Q: What does QSGW with the vertex give for NaZnAs in P4/nmm?
A: The E<sub>g</sub> (QSGW with vertex corrections) is 1.60 eV and the vertex-corrected QSGW direct band gap is 1.60 eV.

Task: estimate the QSGW with the vertex result for BaSi<sub>2</sub>O<sub>5</sub> in #64.
Answer: E<sub>g</sub> (QSGW with vertex corrections) 8.46 eV and vertex-corrected QSGW direct band gap 8.46 eV

Q: What does QSGW with the vertex give for Ag2PbSe2 in P-3m1?
A: The E<sub>g</sub> (QSGW with vertex corrections) is 1.23 eV and the vertex-corrected QSGW direct band gap is 1.35 eV.

Q: What does QSGW with the vertex give for Mg2Si2AsP3 in C2?
A: The E<sub>g</sub> (QSGW with vertex corrections) is 2.24 eV and the vertex-corrected QSGW direct band gap is 2.24 eV.

Q: What does QSGW with the vertex give for Na2ZnSnO4 in P2/m?
A: The E<sub>g</sub> (QSGW with vertex corrections) is 5.01 eV and the vertex-corrected QSGW direct band gap is 5.04 eV.

Task: estimate the QSGW with the vertex result for ordered ZnTe<sub>0.25</sub>Se<sub>0.75</sub> in #160.
Answer: E<sub>g</sub> (QSGW with vertex corrections) 2.02 eV and vertex-corrected QSGW direct band gap 2.02 eV

Q: What does QSGW with the vertex give for Cd2Sn2BiP3 in C2?
A: The E<sub>g</sub> (QSGW with vertex corrections) is 0.53 eV and the vertex-corrected QSGW direct band gap is 0.53 eV.

Task: estimate the QSGW with the vertex result for KZnInSe<sub>3</sub> in #63.
Answer: E<sub>g</sub> (QSGW with vertex corrections) 2.33 eV and vertex-corrected QSGW direct band gap 2.45 eV

Task: estimate the QSGW with the vertex result for ZnBe<sub>2</sub>Se<sub>3</sub> in #9.
Answer: E<sub>g</sub> (QSGW with vertex corrections) 4.44 eV and vertex-corrected QSGW direct band gap 4.73 eV

Task: estimate the QSGW with the vertex result for Na<sub>3</sub>OBr antiperovskite.
Answer: E<sub>g</sub> (QSGW with vertex corrections) 5.59 eV and vertex-corrected QSGW direct band gap 5.59 eV

Q: What does QSGW with the vertex give for Sr<sub>2</sub>ZnN<sub>2</sub> in #139?
A: The E<sub>g</sub> (QSGW with vertex corrections) is 2.31 eV and the vertex-corrected QSGW direct band gap is 2.31 eV.

Task: estimate the QSGW with the vertex result for Pb3(BO3)2 in C2/m.
Answer: E<sub>g</sub> (QSGW with vertex corrections) 5.25 eV and vertex-corrected QSGW direct band gap 5.45 eV